Computed values

monoclinic ZrO2 (P2_1/c), H–H defect pair (H_{i}–H_{i}), charge -1, spin 1/2, about C1 symmetry, nucleus: Zr with 7 O at 2.08 to 2.26 Å, 3.24 Å from the atom with the most spin by r2SCAN on HSE06 geometries (remark: hardly checked against measurements for such a metal; this charge is never the stable one; the orbital term is left out, and may be large; the isotropic part lacks core polarization; in a test radical the isotropic part was over 25% off the all-electron value) -> ⁹¹Zr anisotropic hyperfine coupling constant b (A∥ = a + 2b) -4.90 MHz
HfZrO4 (Pc), interstitial N, polar orthorhombic phase, Hf and Zr in alternate (001) planes, charge -2, spin 1/2, about C1 symmetry, nucleus: Zr with 7 O at 2.08 to 2.49 Å and 1 N at 2.27 Å, 2.27 Å from the atom with the most spin by PBEsol on HSE06 geometries (remark: this charge is never the stable one; the isotropic part lacks core polarization) -> ⁹¹Zr anisotropic hyperfine coupling constant b (A∥ = a + 2b) -1.92 MHz